Calculated properties

We ran harmonic transition-state theory on RPBE//rev-vdW-DF2 on the reaction AlBr2* → AlBr* + Br* on Mo(321) (remark: no saddle, as the path falls straight to the products; a reactant or product has no intact minimum) and found that its log10 k_b (s⁻¹ per site, unit coverages) at 300 °C is 4.9.